Task: estimate the HSE06 result for the ruthenium interstitial (Ru$_{\mathrm{i}}$) in diamond cubic Si (Fd$\bar{3}$m, #227) (charge +1, spin 1/2, about D2d symmetry, nucleus: Ru with 10 Si at 2.44 to 2.77 Å, part of the defect and with the most spin) (remark: transition-metal guests' couplings missed their lab check; the orbital term is left out, and may be large).
Answer: smallest-magnitude principal value of the ¹⁰¹Ru hyperfine tensor 15.6 MHz, intermediate-magnitude principal value of the ¹⁰¹Ru hyperfine tensor 74.3 MHz, largest-magnitude principal value of the ¹⁰¹Ru hyperfine tensor 74.3 MHz and core-polarization part of the isotropic ¹⁰¹Ru hyperfine coupling 15.1 MHz